formula; case; functional; remark; Δ[⟨φ⟩(SnSe₂ atoms) − ⟨φ⟩(polar-layer atoms)] [V]
SnSe₂ monolayer supported on a polar α-In₂Se₃-like In₂S₃ monolayer; 1x1 on 1x1, misfit strain in the polar layer, difference between its polarization states, P toward SnSe₂ minus P away; rev-vdW-DF2 with spin-orbit coupling; not checked against measurements; 1.317